Computed values

Calculations on YInGa2N4 [R3m] with PBEsol yield a ρ of 7.239 g cm⁻³, an average distance from each atom to its closest neighbor of 2.230 angstrom, an a of 3.210 angstrom, a c-axis length of 30.79 angstrom and an average In-site bond length (6 nearest neighbors) of 2.309 angstrom.

With PBEsol, we obtain for GaAlS3 (gallium aluminum sulfide) [R-3] a volume of 17.5 A^3/atom.

With rVV10, we obtain for MnNBr [P-6m2] (at 2 GPa) (remark: not the ground state) an a of 3.505 angstrom, a c-axis length of 10.13 angstrom, a ρ of 4.588 g cm⁻³, an average distance from each atom to its closest neighbor of 2.119 angstrom, a minimum first-shell distance around Mn of 2.126 angstrom and a distance from manganese to the furthest atom in its first coordination sphere of 2.662 angstrom.

Calculations on kappa-Fe3AlC [Pm-3m] (+0.75% uniaxial strain along [001]) with PBEsol yield a volume of 10.3 A^3/atom.